B3AlP2As2 [Cm], (010) slab, film thickness 8.5 Å by HSE06+D3(BJ) => electron affinity 4.49 eV
ordered In0.5Ga0.5S0.5Se0.5 [R3m], free-standing 2D crystal, 2-layer by PBE+D3 => electron affinity 4.61 eV
MoSSe [Cm], free-standing 2D crystal, 1 layer thick by DFT (LDA) (remark: doubtful) => electron affinity 3.78 eV
zirconium dioxide [P42/nmc], (101) slab, film thickness 8.8 Å by HSE06@PBE => electron affinity 2.24 eV [measured: ZrO2 (phase not stated): electron affinity 2.07 eV]
silicon phosphide, neutral silicon-on-phosphorus antisite (Si_P) (site 3 of 3) in a sheet, 36-atom host supercell by DFT-PBEsol (remark: doubtful) => electron affinity 5.11 eV
ordered ZnS0.5Se0.5 [R3m], (11-20) slab, film thickness 3.9 Å by PW91 => electron affinity 3.32 eV
ordered InP0.5Sb0.5 [P3m1], (11-20) slab, film thickness 6.6 Å by DFT-PBEsol => electron affinity 4.40 eV
w-boron nitride [P63mc], (10-10) slab, film thickness 8.8 Å by DFT-r2SCAN => electron affinity 2.25 eV [measured: BN (cubic, F-43m): electron affinity -0.3 eV]
ZrSSe [Cm], free-standing 2D crystal, 2-layer by DFT-r2SCAN (remark: doubtful) => electron affinity 5.31 eV
ScAsSe2Te [R3m], free-standing 2D crystal, 1 layer thick by optB88-vdW (remark: doubtful) => electron affinity 5.33 eV
ordered TiSn0.5Ge0.5O4 [Immm], (001) slab, film thickness 9.8 Å by DFT-PBEsol => electron affinity 5.81 eV
ordered Al0.5Ga0.5Te, free-standing 2D crystal by DFT (LDA) => electron affinity 3.94 eV